⅔ H + ⅓ N on the C face of 3C-SiC(111) at +2% strain | VASP (PBE) | grafting energy: -0.387 eV per site | ionization energy: 4.45 eV | surface electron affinity: 3.22 eV
−1.5% strained Si-terminated 3C-SiC(111) surface functionalized with ⅔ CN and ⅓ Sb | DFT-PBEsol | grafting energy: 0.496 eV per site
⅔ CF3 + ⅓ H on Si(111) at −2% strain | VASP (PBE) | grafting energy: 0.617 eV per site | ionization energy: 6.16 eV
Si-polar (111) surface of zinc-blende SiC at +2.5% applied strain with NC grafted on two-thirds of the sites and CF3 on the rest | VASP (PBE) | grafting energy: 1.22 eV per site | ionization energy: 8.88 eV | surface electron affinity: 7.68 eV
CF3/Ge(111) | Our DFT code (LDA) | grafting energy: 0.769 eV per site | ionization energy: 5.79 eV
Si(111) surface with 2/3 ML of H and 1/3 ML of Cl | DFT-PBEsol | grafting energy: -0.225 eV per site
1:1:1 Cl/H/SiH3-terminated Si(111) surface (ε = −2.5%) | DFT-PBEsol | grafting energy: -0.281 eV per site
Si(111) with mixed Br/CH3/P termination (1/3 ML each) under −2% strain | DFT-PBEsol | grafting energy: -0.237 eV per site
⅓ F + ⅓ I + ⅓ OLi on Ge(111) at −2% strain | DFT-PBEsol | grafting energy: -0.756 eV per site
Ge(111) surface with 2/3 ML of H and 1/3 ML of Br at a strain of −1.5% | VASP (PBE) | grafting energy: -0.251 eV per site | ionization energy: 4.84 eV | surface electron affinity: 4.76 eV
(111) diamond surface with 2/3 ML N and 1/3 ML Cl coverage at a strain of −2% | DFT-PBEsol | grafting energy: 0.793 eV per site
(2/3 CN + 1/3 As)/3C-SiC(111) (C face) | Our DFT code (LDA) | grafting energy: 0.160 eV per site | ionization energy: 10.0 eV | surface electron affinity: 8.72 eV